tetragonal ordered Hf<sub>0.5</sub>Zr<sub>0.5</sub> (space group P4/mmm, #123) by r²SCAN -> B<sub>0</sub> 96 GPa
orthorhombic HfY<sub>2</sub>N (space group Immm, #71) by r²SCAN -> B<sub>0</sub> 87 GPa
orthorhombic Pd<sub>5</sub>Ba<sub>2</sub>Ge<sub>4</sub> (space group Cmce, #64) by r²SCAN -> B<sub>0</sub> 84 GPa
monoclinic V<sub>3</sub>KO<sub>7</sub> (space group C2/m, #12) by r²SCAN -> B<sub>0</sub> 73 GPa
NiAu3 (space group P4/mmm) by r²SCAN -> B<sub>0</sub> 162 GPa
monoclinic AgSr<sub>2</sub>Ge<sub>2</sub> (space group C2/m, #12) by r²SCAN -> B<sub>0</sub> 42 GPa
cubic GaBeOs<sub>2</sub> (space group Fm-3m, #225), no spin by r²SCAN -> B<sub>0</sub> 267 GPa
orthorhombic Th<sub>4</sub>Si<sub>3</sub>S (space group Cmmm, #65) by r²SCAN -> B<sub>0</sub> 96 GPa
tetragonal W<sub>7</sub>Nb (space group P4/mmm, #123) by r²SCAN -> B<sub>0</sub> 301 GPa
orthorhombic V<sub>2</sub>MgO<sub>5</sub> (space group Cmcm, #63) by r2SCAN+U+rVV10 -> B<sub>0</sub> 114 GPa
Ba5(PO4)3F (space group P63/m) by r2SCAN+rVV10 -> B<sub>0</sub> 75 GPa
FeSi-type chromium monosilicide by r²SCAN -> B<sub>0</sub> 160 GPa
tetragonal HgGd<sub>2</sub> (space group I4/mmm, #139) by r²SCAN -> B<sub>0</sub> 56 GPa
tetragonal In<sub>5</sub>RhLa (space group P4/mmm, #123) by r²SCAN -> B<sub>0</sub> 73 GPa
trigonal V<sub>7</sub>Ga<sub>8</sub>MgO<sub>24</sub> (space group P-3m1, #164) by r2SCAN+U -> B<sub>0</sub> 212 GPa
La2Mo2O7 (space group Pnnm) by r2SCAN+U -> B<sub>0</sub> 136 GPa
monoclinic Ga<sub>2</sub>La<sub>4</sub>O<sub>9</sub> (space group P2<sub>1</sub>/c, #14) by r2SCAN+rVV10 -> B<sub>0</sub> 117 GPa
rhombohedral Al<sub>2</sub>Li<sub>3</sub> (space group R-3m, #166) by r²SCAN -> B<sub>0</sub> 39 GPa
triclinic Mg<sub>11</sub>Ba<sub>6</sub>F<sub>34</sub> (space group P-1, #2) by r²SCAN -> B<sub>0</sub> 67 GPa
V5C2 (space group P-1) by r²SCAN -> B<sub>0</sub> 233 GPa
tetragonal TaGeAs (space group P4/nmm, #129) by r2SCAN+rVV10 -> B<sub>0</sub> 162 GPa
Dy2Cu3Ga (space group Cm) by r²SCAN -> B<sub>0</sub> 89 GPa
ScAsO3 (space group P21/m) by r²SCAN -> B<sub>0</sub> 22 GPa
monoclinic Ga<sub>2</sub>In<sub>3</sub>Co<sub>2</sub>Hf<sub>4</sub> (space group P2/m, #10) by r²SCAN -> B<sub>0</sub> 110 GPa